Computed values

WSBr2I2 (space group P1) | MS-B86bl (remark: doubtful: it includes the strain energy of another functional's geometry) | formation energy per atom -0.18 eV/atom
hexagonal La<sub>12</sub>CoAuIn<sub>4</sub> (space group P-62m, hexagonal) | PET-OMat-S (machine-learned potential) | formation energy per atom -0.37 eV/atom
WMoPt2 (space group P4/mmm) | r²SCAN | formation energy per atom -0.23 eV/atom
tetragonal ScCr<sub>2</sub>Ge<sub>2</sub> (space group I4/mmm, tetragonal) | r²SCAN | formation energy per atom -0.40 eV/atom
monoclinic LaRuPbSi (space group P2<sub>1</sub>/m, monoclinic) | MACE-MPA-0 (machine-learned potential) | formation energy per atom -0.65 eV/atom
orthorhombic Hf<sub>2</sub>CrSi<sub>6</sub> (space group C222, orthorhombic) | LDA (remark: doubtful: it includes the strain energy of another functional's geometry) | formation energy per atom -0.45 eV/atom
trigonal Ag<sub>2</sub>ClI (space group P3m1, trigonal) | r²SCAN | formation energy per atom -0.48 eV/atom
triclinic Pt<sub>2</sub>S<sub>2</sub>SeTe (space group P1, triclinic), P1 atomic arrangement with 58% mixed pairs | LDA (remark: doubtful: it includes the strain energy of another functional's geometry) | formation energy per atom -0.39 eV/atom
AgSb2F12 (space group P-1) | PBEsol+D3(BJ) (remark: doubtful: it includes the strain energy of another functional's geometry) | formation energy per atom -2.01 eV/atom
orthorhombic IrCo<sub>3</sub> (space group Imm2, orthorhombic) | LDA | formation energy per atom 0.02 eV/atom
SnGe8C (space group R3m) | r2SCAN+rVV10 (remark: doubtful: it includes the strain energy of another functional's geometry) | formation energy per atom 0.33 eV/atom
tetragonal Zr<sub>5</sub>W<sub>3</sub> (space group P4/mmm, tetragonal) | PBEsol | formation energy per atom 0.16 eV/atom
tetragonal SrAuSeF (space group P4/nmm, tetragonal) | HSE06 | formation energy per atom -2.03 eV/atom
orthorhombic Co<sub>6</sub>CdHg<sub>2</sub>Si<sub>3</sub> (space group Cmmm, orthorhombic) | PET-OMat-S (machine-learned potential) | formation energy per atom -0.14 eV/atom
PdAu5Ni4 (space group Cmmm) | r²SCAN | formation energy per atom 0.08 eV/atom
tetragonal FeSn<sub>5</sub> (space group I4/mcm, tetragonal) | HSE06 | formation energy per atom 0.22 eV/atom